Calculated properties

When tetragonal Ba2LaAu3O6 in P4/mmm is calculated with GGA-PBE (remark: doubtful: it includes the strain energy of another functional's geometry), the formation energy is -1.59 eV per atom.

We ran optB88-vdW on monoclinic Sn2Pb3Si3 in Cm (remark: doubtful: it includes the strain energy of another functional's geometry) and found that its formation energy is 0.36 eV per atom.

We ran GGA-PBE on a 2D slab of SbScSeTe2 and found that its formation energy is -0.74 eV per atom.

We ran rev-vdW-DF2 on monoclinic Sn4SSe3 in Pm and found that its formation energy is -0.50 eV per atom.